Simulation summary

Formula & Symmetry & Case & Functional & Remark & Result \\
\hline
SeS & C2, no. 5 & C2-type order, 33% pairs of dissimilar atoms & PBEsol+D3 & - & energy measured from that of the C2 ordering with an unlike-pair fraction of 100% -22.82 meV/atom \\
Ti2TaVSi4 & Pmm2, no. 25 & - & GGA-PBE & - & V/N 14.8 Å³ per atom \\
CrFeCo4Ge2 & R-3m, no. 166 & -2% isotropic strain within the (0001) plane & GGA-PBEsol & doubtful: the average over energy may be far from the value at the Fermi level itself, and can even change the other way & N(E) within ~0.2 eV of E_F 0.603 states/eV per atom; spin polarization near E_F 14.79 % \\
WMoRu2Co4 & Amm2, no. 38 & +3% isotropic strain within the (001) plane & PET-OMat-S (machine-learned potential) & - & E(ε) − E(0) 32.96 meV/atom; average in-plane normal stress (+ tensile, − compressive) 13.27 GPa \\